We ran r2SCAN on Pd4Au3Sb [I4/mmm] and found that its EFG V_zz (Pd) is 5.03 ×10²¹ V/m², its η_Q(Pd) is 0.45, its Pd quadrupolar coupling constant C_Q (absolute value) is 80.2 MHz, its highest ν_NQR(Pd) is 23.2 MHz, its EFG V_zz (Sb) is 6.32 ×10²¹ V/m² and its η_Q(Sb) is 0.00. When SmZnPO [R-3m] is calculated with r2SCAN, the EFG V_zz (O) is -1.46 ×10²¹ V/m², the η_Q(O) is 0.00, the O quadrupolar coupling constant C_Q (absolute value) is 0.906 MHz and the highest ν_NQR(O) is 0.272 MHz. When Mg7SiN6 [Ibam] is calculated with r2SCAN, the EFG V_zz (Si) is 2.21 ×10²¹ V/m² and the η_Q(Si) is 0.19. We ran r2SCAN on Y2PtCu [P21/m] and found that its EFG V_zz (Cu) is -3.94 ×10²¹ V/m², its η_Q(Cu) is 0.60, its Cu quadrupolar coupling constant C_Q (absolute value) is 21.0 MHz and its highest ν_NQR(Cu) is 11.1 MHz. We ran r²SCAN+U on MgFeTi(PO4)3 [R3c] and found that its EFG V_zz (Ti) is 0.30 ×10²¹ V/m², its η_Q(Ti) is 0.00, its Ti quadrupolar coupling constant C_Q (absolute value) is 1.80 MHz, its highest ν_NQR(Ti) is 0.385 MHz, its EFG V_zz (P) is 2.06 ×10²¹ V/m² and its η_Q(P) is 0.54. When CoNSe [C2/m] is calculated with r²SCAN+rVV10, the EFG V_zz (Co) is -6.75 ×10²¹ V/m², the η_Q(Co) is 0.35, the Co quadrupolar coupling constant C_Q (absolute value) is 68.6 MHz, the highest ν_NQR(Co) is 14.5 MHz, the EFG V_zz (N) is -11.4 ×10²¹ V/m² and the η_Q(N) is 0.00. When ZnCoGeO4 [P4_122] is calculated with r²SCAN+U, the EFG V_zz (Zn) is 2.39 ×10²¹ V/m², the η_Q(Zn) is 0.91, the Zn quadrupolar coupling constant C_Q (absolute value) is 7.05 MHz, the highest ν_NQR(Zn) is 1.89 MHz, the EFG V_zz (Co) is -11.5 ×10²¹ V/m² and the η_Q(Co) is 0.15. We ran r2SCAN on Na2AgNbSe4 [I-42m] and found that its EFG V_zz (Nb) is -0.97 ×10²¹ V/m², its η_Q(Nb) is 0.00, its Nb quadrupolar coupling constant C_Q (absolute value) is 7.54 MHz, its highest ν_NQR(Nb) is 1.26 MHz, its EFG V_zz (Se) is 4.68 ×10²¹ V/m² and its η_Q(Se) is 0.46. When Y2AlSi [P21/m] is calculated with r2SCAN, the EFG V_zz (Al) is 1.64 ×10²¹ V/m², the η_Q(Al) is 0.82, the Al quadrupolar coupling constant C_Q (absolute value) is 5.82 MHz, the highest ν_NQR(Al) is 1.59 MHz, the EFG V_zz (Si) is -0.56 ×10²¹ V/m² and the η_Q(Si) is 0.70. We ran r2SCAN on RbTlGeO3 [P-1] and found that its EFG V_zz (Rb) is 4.05 ×10²¹ V/m², its η_Q(Rb) is 0.74, its Rb quadrupolar coupling constant C_Q (absolute value) is 13.1 MHz, its highest ν_NQR(Rb) is 7.10 MHz, its EFG V_zz (Tl) is -15.7 ×10²¹ V/m² and its η_Q(Tl) is 0.41. We ran r2SCAN on Ag2Ga2Se3S [C2] and found that its EFG V_zz (Ag) is 6.13 ×10²¹ V/m², its η_Q(Ag) is 0.59, its EFG V_zz (Ga) is 0.153 ×10²¹ V/m², its η_Q(Ga) is 0.66, its Ga quadrupolar coupling constant C_Q (absolute value) is 0.631 MHz and its highest ν_NQR(Ga) is 0.337 MHz. When TaFeRh2 [P4/mmm] is calculated with r2SCAN, the EFG V_zz (Ta) is -0.19 ×10²¹ V/m², the η_Q(Ta) is 0.00, the Ta quadrupolar coupling constant C_Q (absolute value) is 14.9 MHz, the highest ν_NQR(Ta) is 3.18 MHz, the EFG V_zz (Fe) is 6.54 ×10²¹ V/m² and the η_Q(Fe) is 0.00. When indium sulfide bromide [P2_1/c] is calculated with r²SCAN+rVV10, the EFG V_zz (In) is -16.0 ×10²¹ V/m², the η_Q(In) is 0.56, the In quadrupolar coupling constant C_Q (absolute value) is 299 MHz, the highest ν_NQR(In) is 48.5 MHz, the EFG V_zz (S) is -6.19 ×10²¹ V/m² and the η_Q(S) is 0.48. When Na3Sn2TaSe6 [C2/m] is calculated with r²SCAN+rVV10, the EFG V_zz (Sn) is 1.27 ×10²¹ V/m², the η_Q(Sn) is 0.30, the EFG V_zz (Ta) is 3.06 ×10²¹ V/m², the η_Q(Ta) is 0.97, the Ta quadrupolar coupling constant C_Q (absolute value) is 235 MHz and the highest ν_NQR(Ta) is 45.2 MHz. When α-molybdenum trichloride is calculated with r²SCAN+U+rVV10, the EFG V_zz (Mo) is -0.088 ×10²¹ V/m², the η_Q(Mo) is 0.35, the Mo quadrupolar coupling constant C_Q (absolute value) is 0.047 MHz and the highest ν_NQR(Mo) is 0.014 MHz. When C14H24N6Rb2 [P-1] is calculated with r²SCAN+rVV10, the EFG V_zz (Rb) is 4.03 ×10²¹ V/m², the η_Q(Rb) is 0.54, the Rb quadrupolar coupling constant C_Q (absolute value) is 13.0 MHz and the highest ν_NQR(Rb) is 6.81 MHz. We ran r2SCAN on SrMg2Au3 [Cmcm] and found that its EFG V_zz (Sr) is -1.11 ×10²¹ V/m², its η_Q(Sr) is 0.96, its Sr quadrupolar coupling constant C_Q (absolute value) is 8.21 MHz, its highest ν_NQR(Sr) is 1.26 MHz, its EFG V_zz (Mg) is 1.14 ×10²¹ V/m² and its η_Q(Mg) is 0.27. When Cu(O2)(SeO3) [P2_12_12_1] is calculated with r2SCAN, the EFG V_zz (Cu) is -8.78 ×10²¹ V/m², the η_Q(Cu) is 0.69, the Cu quadrupolar coupling constant C_Q (absolute value) is 46.7 MHz, the highest ν_NQR(Cu) is 25.1 MHz, the EFG V_zz (Se) is -33.9 ×10²¹ V/m² and the η_Q(Se) is 0.02. We ran r2SCAN on Ti5Te [P-62m] and found that its EFG V_zz (Te) is -7.68 ×10²¹ V/m² and its η_Q(Te) is 0.00. We ran r2SCAN on Ca2P2Se6 [P2_1/c] and found that its EFG V_zz (Ca) is -1.13 ×10²¹ V/m², its η_Q(Ca) is 0.78, its Ca quadrupolar coupling constant C_Q (absolute value) is 1.12 MHz, its highest ν_NQR(Ca) is 0.224 MHz, its EFG V_zz (P) is 0.30 ×10²¹ V/m² and its η_Q(P) is 0.81. We ran r2SCAN on Y2FeAu [P4/mmm] and found that its EFG V_zz (Y) is -0.02 ×10²¹ V/m², its EFG V_zz (Fe) is -7.98 ×10²¹ V/m² and its η_Q(Fe) is 0.00. We ran r²SCAN+rVV10 on CuZn2F8 [P-1] and found that its EFG V_zz (Cu) is -7.59 ×10²¹ V/m², its η_Q(Cu) is 0.89, its Cu quadrupolar coupling constant C_Q (absolute value) is 40.4 MHz, its highest ν_NQR(Cu) is 22.7 MHz, its EFG V_zz (Zn) is -3.74 ×10²¹ V/m² and its η_Q(Zn) is 0.69. When Cs2PtPo2 [Immm] is calculated with r²SCAN+rVV10, the EFG V_zz (Cs) is 7.47 ×10²¹ V/m², the η_Q(Cs) is 0.83, the Cs quadrupolar coupling constant C_Q (absolute value) is 0.619 MHz, the highest ν_NQR(Cs) is 0.123 MHz, the EFG V_zz (Po) is -77.1 ×10²¹ V/m² and the η_Q(Po) is 0.18. We ran r2SCAN on Sc2AgAl3 [P-6m2] and found that its EFG V_zz (Sc) is -2.73 ×10²¹ V/m², its η_Q(Sc) is 0.00, its Sc quadrupolar coupling constant C_Q (absolute value) is 14.5 MHz, its highest ν_NQR(Sc) is 3.11 MHz, its EFG V_zz (Ag) is 8.35 ×10²¹ V/m² and its η_Q(Ag) is 0.00. When GdI2Cl [C2/m] is calculated with r²SCAN+rVV10, the EFG V_zz (Gd) is -3.79 ×10²¹ V/m², the η_Q(Gd) is 0.67, the Gd quadrupolar coupling constant C_Q (absolute value) is 116 MHz, the highest ν_NQR(Gd) is 62.4 MHz, the EFG V_zz (I) is -14.3 ×10²¹ V/m² and the η_Q(I) is 0.09. When Ta4SiSe8 [F-43m] is calculated with r2SCAN, the EFG V_zz (Ta) is 2.58 ×10²¹ V/m², the η_Q(Ta) is 0.00, the Ta quadrupolar coupling constant C_Q (absolute value) is 197 MHz, the highest ν_NQR(Ta) is 42.3 MHz and the EFG V_zz (Si) is 0.00 ×10²¹ V/m². We ran r2SCAN on copper indium sulfide [Pnma] and found that its EFG V_zz (Cu) is -5.96 ×10²¹ V/m², its η_Q(Cu) is 0.19, its Cu quadrupolar coupling constant C_Q (absolute value) is 31.7 MHz, its highest ν_NQR(Cu) is 16.0 MHz, its EFG V_zz (In) is 2.08 ×10²¹ V/m² and its η_Q(In) is 0.81. When Ba2Pt6GaAl [R-3m] is calculated with r2SCAN, the EFG V_zz (Ba) is -6.64 ×10²¹ V/m², the η_Q(Ba) is 0.00, the Ba quadrupolar coupling constant C_Q (absolute value) is 37.9 MHz, the highest ν_NQR(Ba) is 19.0 MHz, the EFG V_zz (Ga) is 14.4 ×10²¹ V/m² and the η_Q(Ga) is 0.00. We ran r²SCAN+rVV10 on CH2N4O [P4_12_12] and found that its EFG V_zz (O) is 12.9 ×10²¹ V/m², its η_Q(O) is 0.68, its O quadrupolar coupling constant C_Q (absolute value) is 7.98 MHz and its highest ν_NQR(O) is 2.23 MHz. We ran r2SCAN on TiNi15Ge4 [P4/mmm] and found that its EFG V_zz (Ti) is 1.05 ×10²¹ V/m², its η_Q(Ti) is 0.00, its Ti quadrupolar coupling constant C_Q (absolute value) is 6.29 MHz and its highest ν_NQR(Ti) is 1.35 MHz. We ran r²SCAN+U+rVV10 on Mn3In2Br8 [C2/m] and found that its EFG V_zz (In) is -3.49 ×10²¹ V/m², its η_Q(In) is 0.10, its In quadrupolar coupling constant C_Q (absolute value) is 65.1 MHz and its highest ν_NQR(In) is 10.8 MHz. When RbCuSb2Se4·H2O [Pnma] is calculated with r2SCAN, the EFG V_zz (H) is 3.89 ×10²¹ V/m², the η_Q(H) is 0.14, the H quadrupolar coupling constant C_Q (absolute value) is 0.269 MHz and the highest ν_NQR(H) is 0.211 MHz.